First-principles data

Task: estimate the LDA result for niobium diarsenide [No. 12] (remark: doubtful: it includes the strain energy of another functional's geometry).
Answer: ΔEf -0.59 eV/atom

Q: What does PBEsol give for In incorporated on the Fe sublattice in L12 Fe3Pt (1 out of 24) (remark: doubtful)?
A: The net spin magnetization integrated over the cell is 61.03 μB.

Task: estimate the HSEsol result for a neutral missing Se atom in ordered CdS0.5Se0.5 [No. 115] (32 atoms/cell).
Answer: calculated width of the largest electronic gap close to EF 1.682 eV and calculated E_LUMO − E_HOMO 1.682 eV

Q: What does r2SCAN give for Ni incorporated on the Ru sublattice (next to 6 Ru and 8 Ti) in ScTi2Ru3 [No. 123] (1 out of 12)?
A: The substitutional energy is 0.72 eV.